DFT results

DFT (r2SCAN) gives Y3Al2BN6 (P3m1, trigonal) a hole mass (harmonic mean over directions) of 2.099 m_e.
PBE0 predicts that BaTe2 (I4/mcm, tetragonal) (-1% equibiaxial strain in (001)) has a calculated band gap of 1.50 eV.
DFT (PBEsol) gives Co2Ni3Si10 (Immm) (+1% biaxial strain in the (001) plane) a longest distance from Ni to its first shell of neighbours of 2.361 Å and a strain normal to the (001) plane of -0.728 %.
DFT (PBEsol) predicts that Ruddlesden-Popper Sr2TiO4 (I4/mmm) (-1.5% biaxial strain in the (100) plane) has a lowest optical phonon at the zone centre (negative if imaginary) of 103.9 cm⁻¹.
rVV10 predicts that Ge2As2Te5 (P-3m1, trigonal) (+2.4% biaxial strain parallel to (0001), zero out-of-plane strain) has a mean distance to the nearest neighbour of 3.001 Å, a shortest distance from As to its first shell of neighbours of 2.927 Å and a longest distance from As to its first shell of neighbours of 3.137 Å.
MACE-MPA-0 (machine-learned potential) predicts that InGaAlAs3 (Cm, monoclinic) has a volume of 25.5 Å³/atom.
MACE-MPA-0 (machine-learned potential) gives Zr2CoAuIn (Cmmm, orthorhombic) (remark: without LO-TO splitting) a top optical phonon of 224 cm-1.
vdW-DF2 predicts that WNb2C3 (P-3m1, trigonal) (+2% equibiaxial strain in (0001)) has a density of states within about 0.2 eV of the Fermi level of 0.433 states/eV per atom.
rSCAN gives AuIn8Sb (C222) a density of states within about 0.2 eV of the Fermi level of 0.424 states/eV per atom.
PET-OMat-S (machine-learned potential) gives Ag2NiSn (Fm-3m, cubic) a volume of 17.3 Å³/atom.
DFT (PBE) gives Sr2Cu3O4Br2 (I4/mmm, tetragonal) a net moment of 0.08 μB/atom.
WC predicts that LiCuTa2O6 (R3) (remark: doubtful: it includes the strain energy of another functional's geometry) has an energy of formation of -2.39 eV/atom.
DFT (PBEsol) predicts that PbHgS2 (R-3m) has a volume of 22.9 Å³/atom.
DFT (PBE) predicts that CrMnO4 (Cmmm) (+1.6% uniaxial strain along [001]) has a net moment of 0.16 μB/atom. As measured, unstrained Mn0.5Cr0.5O2 (alloy, orthorhombically distorted rutile, CaCl2 type, Pnnm) has a saturation moment per atom of 0.107 μB.
DFT (PBE) gives Au3Bi3In2Sn (P3m1, trigonal) (+2% equibiaxial strain in (0001)) a strain normal to the (0001) plane of -2.560 %.
MACE-MPA-0 (machine-learned potential) gives CdCoO2 (P-4m2, tetragonal) (uniaxially strained by -0.5% along [110]) an energy relative to the unstrained cell of 0.042 meV/atom and a uniaxial stress, positive in tension of -0.188 GPa.